Calculated properties

DFT-r2SCAN run on HfPbO4 in Cmmm finished: Hill shear modulus = 79.12 GPa, Young's modulus (Voigt–Reuss–Hill average) = 207.8 GPa, Poisson's ratio (Voigt–Reuss–Hill average) = 0.313, longitudinal sound speed in the polycrystalline material = 5.561 km s⁻¹, transverse elastic wave velocity in the polycrystal = 2.902 km s⁻¹
MACE-MPA-0 (machine-learned potential) run on Ba2MgPd in R3m finished: Hill shear modulus = 4.86 GPa, Young's modulus (Voigt–Reuss–Hill average) = 13.02 GPa, elastic stiffness constant C11 = 26.31 GPa, elastic stiffness constant C12 = 19.77 GPa, elastic stiffness constant C13 = 4.87 GPa, elastic stiffness constant C33 = 18.71 GPa
PET-MAD-S 1.6+D3(BJ) (machine-learned potential) run on In3Ga2Al2P7 in I-4m2 finished: Hill shear modulus = 40.33 GPa, Young's modulus (Voigt–Reuss–Hill average) = 102.7 GPa, elastic stiffness constant C11 = 137.1 GPa, elastic stiffness constant C12 = 30.31 GPa, elastic stiffness constant C13 = 57.54 GPa, elastic stiffness constant C33 = 112.6 GPa
SevenNet-l3i5 (machine-learned potential) run on ordered GaP0.25As0.25Sb0.5 in Pmm2 finished: Hill shear modulus = 25.99 GPa, Young's modulus (Voigt–Reuss–Hill average) = 66.86 GPa, Poisson's ratio (Voigt–Reuss–Hill average) = 0.286, Vickers hardness predicted by an empirical model = 3.925 GPa, longitudinal sound speed in the polycrystalline material = 4.117 km s⁻¹, transverse elastic wave velocity in the polycrystal = 2.253 km s⁻¹
PET-MAD-S 1.6 (machine-learned potential) run on W3Al2Si4 in C2 finished: Hill shear modulus = 168.1 GPa, Young's modulus (Voigt–Reuss–Hill average) = 394.2 GPa, Poisson's ratio (Voigt–Reuss–Hill average) = 0.173, longitudinal sound speed in the polycrystalline material = 6.653 km s⁻¹, transverse elastic wave velocity in the polycrystal = 4.184 km s⁻¹, Θ_D (elastic) = 571.8 K
PET-OMAD-S (machine-learned potential) run on GaAl2P3 in Imm2 finished: Hill shear modulus = 43.22 GPa, Young's modulus (Voigt–Reuss–Hill average) = 110.1 GPa, Poisson's ratio (Voigt–Reuss–Hill average) = 0.274, Vickers hardness predicted by an empirical model = 6.526 GPa, longitudinal sound speed in the polycrystalline material = 6.868 km s⁻¹, transverse elastic wave velocity in the polycrystal = 3.830 km s⁻¹
DFT-PBEsol run on RbCdSbBr2Cl4 in C2 finished: Hill shear modulus = 4.47 GPa, Young's modulus (Voigt–Reuss–Hill average) = 12.05 GPa, largest normal-mode wavenumber at the simulation cell's Brillouin-zone center = 229.7 1/cm, excess enthalpy over a mechanical mixture of P312 RbCdSbCl6 and P312 RbCdSbBr6 = -0.437 meV/atom, Poisson's ratio (Voigt–Reuss–Hill average) = 0.348, longitudinal sound speed in the polycrystalline material = 2.376 km s⁻¹
PET-OMat-S (machine-learned potential) run on Cs4Na2Li2TeSe3 in Fmm2 finished: Hill shear modulus = 7.57 GPa, Young's modulus (Voigt–Reuss–Hill average) = 19.61 GPa, largest normal-mode wavenumber at the simulation cell's Brillouin-zone center = 264.4 1/cm, excess enthalpy over a mechanical mixture of P-4m2 Cs2NaLiTe2 and P-4m2 Cs2NaLiSe2 = 7.509 meV/atom, Poisson's ratio (Voigt–Reuss–Hill average) = 0.296, longitudinal sound speed in the polycrystalline material = 2.602 km s⁻¹
MACE-MPA-0 (machine-learned potential) run on LuAuSi in P6_3mc finished: Hill shear modulus = 50.30 GPa, Young's modulus (Voigt–Reuss–Hill average) = 128.6 GPa, elastic stiffness constant C11 = 173.5 GPa, elastic stiffness constant C12 = 88.65 GPa, elastic stiffness constant C13 = 66.20 GPa, elastic stiffness constant C33 = 112.2 GPa
PET-OMat-S (machine-learned potential) run on NbNi2Zn3 in P4/mmm finished: Hill shear modulus = 43.21 GPa, Young's modulus (Voigt–Reuss–Hill average) = 117.9 GPa, elastic stiffness constant C11 = 177.9 GPa, elastic stiffness constant C12 = 121.2 GPa, elastic stiffness constant C13 = 139.8 GPa, elastic stiffness constant C33 = 148.2 GPa
DFT-PBEsol run on Cd3BAsO3 in P63/mmc finished: Hill shear modulus = 28.38 GPa, Young's modulus (Voigt–Reuss–Hill average) = 75.86 GPa, elastic stiffness constant C11 = 151.0 GPa, elastic stiffness constant C12 = 75.88 GPa, elastic stiffness constant C13 = 39.56 GPa, elastic stiffness constant C33 = 106.5 GPa
PET-MAD-S 1.6 (machine-learned potential) run on AgCd2AlSe4 in I-42m finished: Hill shear modulus = 16.48 GPa, Young's modulus (Voigt–Reuss–Hill average) = 44.64 GPa, elastic stiffness constant C11 = 65.88 GPa, elastic stiffness constant C12 = 44.33 GPa, elastic stiffness constant C13 = 44.83 GPa, elastic stiffness constant C33 = 61.29 GPa
PET-MAD-S 1.6 (machine-learned potential) run on Sc3S4 in I4/mmm finished: Hill shear modulus = 58.25 GPa, Young's modulus (Voigt–Reuss–Hill average) = 141.0 GPa, elastic stiffness constant C11 = 193.6 GPa, elastic stiffness constant C12 = 26.82 GPa, elastic stiffness constant C13 = 25.68 GPa, elastic stiffness constant C33 = 185.7 GPa
PET-MAD-S 1.6 (machine-learned potential) run on Hf4Pd in I4/mmm finished: Hill shear modulus = 40.86 GPa, Young's modulus (Voigt–Reuss–Hill average) = 107.2 GPa, elastic stiffness constant C11 = 160.4 GPa, elastic stiffness constant C12 = 64.87 GPa, elastic stiffness constant C13 = 82.41 GPa, elastic stiffness constant C33 = 97.20 GPa
PET-MAD-S 1.6 (machine-learned potential) run on Ta2GaC in R-3m finished: Hill shear modulus = 64.71 GPa, Young's modulus (Voigt–Reuss–Hill average) = 172.3 GPa, elastic stiffness constant C11 = 281.7 GPa, elastic stiffness constant C12 = 109.2 GPa, elastic stiffness constant C13 = 122.6 GPa, elastic stiffness constant C33 = 256.4 GPa
MACE-MPA-0+D3(BJ) (machine-learned potential) run on AgAuGa2Se4 in P2/m finished: Hill shear modulus = 5.47 GPa, Young's modulus (Voigt–Reuss–Hill average) = 14.63 GPa, largest normal-mode wavenumber at the simulation cell's Brillouin-zone center = 259.2 1/cm, excess enthalpy over a mechanical mixture of P42/m AuGaSe2 and P42/m AgGaSe2 = -0.869 meV/atom, Poisson's ratio (Voigt–Reuss–Hill average) = 0.337, longitudinal sound speed in the polycrystalline material = 2.009 km s⁻¹
PET-MAD-S 1.6 (machine-learned potential) run on RbMgP in P4/nmm finished: Hill shear modulus = 21.26 GPa, Young's modulus (Voigt–Reuss–Hill average) = 51.24 GPa, elastic stiffness constant C11 = 75.80 GPa, elastic stiffness constant C12 = 6.64 GPa, elastic stiffness constant C13 = 16.30 GPa, elastic stiffness constant C33 = 38.56 GPa
PET-MAD-S 1.6 (machine-learned potential) run on LiHg2TlSeS3 in Cm finished: Hill shear modulus = 14.59 GPa, Young's modulus (Voigt–Reuss–Hill average) = 39.21 GPa, largest normal-mode wavenumber at the simulation cell's Brillouin-zone center = 362.9 1/cm, excess enthalpy over a mechanical mixture of I-42m LiHg2TlS4 and I-42m LiHg2TlSe4 = 1.211 meV/atom, Poisson's ratio (Voigt–Reuss–Hill average) = 0.344, longitudinal sound speed in the polycrystalline material = 3.112 km s⁻¹
MACE-MPA-0+D3(BJ) (machine-learned potential) run on ordered Mg0.25Cd0.75S0.5Te0.25Se0.25 in Cm finished: Hill shear modulus = 13.04 GPa, Young's modulus (Voigt–Reuss–Hill average) = 35.90 GPa, largest normal-mode wavenumber at the simulation cell's Brillouin-zone center = 315.8 1/cm, excess enthalpy over a mechanical mixture of Fmm2 MgCd3S2Se2 and Fmm2 MgCd3S2Te2 = 4.707 meV/atom, Poisson's ratio (Voigt–Reuss–Hill average) = 0.377, longitudinal sound speed in the polycrystalline material = 3.733 km s⁻¹
PET-OMat-S (machine-learned potential) run on Hf3TaPd2 in P4mm finished: Hill shear modulus = 45.49 GPa, Young's modulus (Voigt–Reuss–Hill average) = 123.2 GPa, elastic stiffness constant C11 = 204.7 GPa, elastic stiffness constant C12 = 97.77 GPa, elastic stiffness constant C13 = 127.9 GPa, elastic stiffness constant C33 = 158.9 GPa
PET-OMat-S (machine-learned potential) run on CaLa2Te3 in P-3m1 finished: Hill shear modulus = 21.17 GPa, Young's modulus (Voigt–Reuss–Hill average) = 55.04 GPa, elastic stiffness constant C11 = 71.65 GPa, elastic stiffness constant C12 = 26.37 GPa, elastic stiffness constant C13 = 38.54 GPa, elastic stiffness constant C33 = 62.79 GPa
PET-OMat-S (machine-learned potential) run on LiIrSe2 in P-3m1 finished: Hill shear modulus = 33.36 GPa, Young's modulus (Voigt–Reuss–Hill average) = 84.48 GPa, elastic stiffness constant C11 = 157.9 GPa, elastic stiffness constant C12 = 57.07 GPa, elastic stiffness constant C13 = 34.48 GPa, elastic stiffness constant C33 = 56.09 GPa
PET-OMat-S (machine-learned potential) run on ordered Hf1.5Zr0.5S in P-3m1 finished: Hill shear modulus = 65.24 GPa, Young's modulus (Voigt–Reuss–Hill average) = 167.9 GPa, elastic stiffness constant C11 = 214.9 GPa, elastic stiffness constant C12 = 75.69 GPa, elastic stiffness constant C13 = 93.06 GPa, elastic stiffness constant C33 = 232.5 GPa
SevenNet-l3i5 (machine-learned potential) run on YZrLi2 in Fm-3m finished: Hill shear modulus = 21.25 GPa, Young's modulus (Voigt–Reuss–Hill average) = 54.24 GPa, elastic stiffness constant C11 = 60.26 GPa, elastic stiffness constant C12 = 30.49 GPa, elastic stiffness constant C44 = 26.97 GPa, Poisson's ratio (Voigt–Reuss–Hill average) = 0.276